First-principles data

MnCo3Fe6Ni6 [I4mm] | MACE-MPA-0 (machine-learned potential) | atomic volume 11.4 Å3/atom
EuFCl [No. 129], (100) face, 4.0 Å thick | HSEsol | largest local magnetic moment (spin contribution) 6.736 μB
Bi$_2$SrLi$_4$ [No. 166], (11$\bar{2}$0) face, 11.9 Å thick | r2SCAN+rVV10 | surface energy 0.74 J/m^2
Zr2TaSnSe8 [Pm], sheet, 2 layers | rVV10 (remark: doubtful) | work function φ 5.58 eV
TaRhNi4 [F-43m], neutral Rh vacancy, 24-atom cell | AM05 | average DOS within approximately ±0.4 eV of the Fermi level 1.145 states/eV per atom
scheelite HfGeO$_4$, hafnium-site titanium, 1/4 substitution | DFT (r2SCAN) (remark: doubtful) | ΔE$_{sub}$ 2.46 eV
Rb$_3$OI [No. 221], iodine-site tellurium, 1/7 substitution | r2SCAN+D4 | total magnetic moment per cell 1 μB | largest local magnetic moment (spin contribution) 0.217 μB
BaFe2P2O8 [R-3] | DFT (LDA) | net magnetization 0.62 μ_B/atom
BaCa2La3Ge3Sn3 [C2] | r2SCAN+D3(BJ) | atomic volume 29.5 Å3/atom
Al$_2$NiSr [No. 166] | DFT (PBEsol) | compression modulus 58 GPa
SnNb$_{14}$Ta [No. 123], neutral antisite tantalum on the niobium sublattice (site 2 of 5), 32-atom simulation cell, with respect to the elemental phases | DFT (r2SCAN) | E$_f$ 0.08 eV
RhIr$_2$Mg$_6$, (0001) thin film, with a thickness of about 8 Å, orientation given in the ordered crystal's own axes | HISS | average DOS within approximately ±0.2 eV of the Fermi level 0.318 states/eV per atom